| Crystal | Space group | System | Method | Remark | Volume [Å3/atom] |
|---|---|---|---|---|---|
| HgMn2Mg3Te6 | P3m1 | - | r2SCAN | not the ground state | 33.5 |
| RhZr2Mg | P4mm | under an applied pressure of 4.5 GPa | PBEsol | - | 18.4 |
| AlAg3B8 | P6/mmm | - | PBEsol | - | 9.8 |
| Al3NiIr2Ti3 | P-62m | - | PBEsol | - | 14.5 |